{"compound": "rhombohedral Ge2TeSe", "space_group": "R3m", "system": "substitutional N on the Te site (NTe)", "method": "r2SCAN+rVV10 with HSE06 band edges", "transition level ε(0/−1) measured from the VBM [eV]": 0.01, "transition level ε(0/−1) measured down from the CBM [eV]": 0.44}
{"compound": "monoclinic V2O5", "space_group": "Cc", "system": "missing vanadium atom (Va_V), Wyckoff site 4a, x = 0, y = 0.13, z = 0", "method": "HSE06 hybrid DFT", "transition level ε(+3/+2) measured from the VBM [eV]": 1.07, "transition level ε(+3/+2) measured down from the CBM [eV]": 1.91, "transition level ε(−1/−2) measured from the VBM [eV]": 2.52, "transition level ε(−1/−2) measured down from the CBM [eV]": 0.45, "transition level ε(−2/−5) measured from the VBM [eV]": 2.57, "transition level ε(−2/−5) measured down from the CBM [eV]": 0.41}
{"compound": "rhombohedral BaSrO2", "space_group": "R-3m", "system": "Ba-on-Sr antisite defect (BaSr)", "method": "r2SCAN with HSE06 band edges", "transition level ε(+1/0) measured from the VBM [eV]": 0.68, "transition level ε(+1/0) measured down from the CBM [eV]": 3.33}
{"compound": "wurtzite-stannite Cu2HgGeS4", "space_group": "Pmn21", "system": "Sb on Ge's site", "method": "HSE06 hybrid DFT", "transition level ε(+1/0) measured from the VBM [eV]": 0.97, "transition level ε(+1/0) measured down from the CBM [eV]": 0.21}
{"compound": "CaB2C2", "space_group": "I4/mcm", "system": "P on C's site", "method": "HSE06 hybrid DFT", "transition level ε(+1/0) measured from the VBM [eV]": 0.97, "transition level ε(+1/0) measured down from the CBM [eV]": 0.03}
{"compound": "rhombohedral HgInAsSe", "space_group": "R3m", "system": "Hg-on-In antisite defect (HgIn)", "method": "HSE06 hybrid DFT", "transition level ε(0/−1) measured from the VBM [eV]": 0.02, "transition level ε(0/−1) measured down from the CBM [eV]": 0.18}
{"compound": "beta-Ga2O3", "space_group": "C2/m", "system": "N on O's site next to S on O's site", "method": "HSE06 hybrid DFT", "remark": "N_O–S_O(+5) may not be converged; the host may rearrange around N_O–S_O(+5)", "transition level ε(+5/+3) measured from the VBM [eV]": 0.97, "transition level ε(+5/+3) measured down from the CBM [eV]": 3.21}
{"compound": "KGeO(PO4)", "space_group": "Pna21", "system": "C on O's site, site 4a at 0.11 0.81 0.53", "method": "DD-RSH-CAM", "transition level ε(+2/+1) measured from the VBM [eV]": 3.68, "transition level ε(+2/+1) measured down from the CBM [eV]": 4.58, "transition level ε(−1/−2) measured from the VBM [eV]": 6.89, "transition level ε(−1/−2) measured down from the CBM [eV]": 1.37}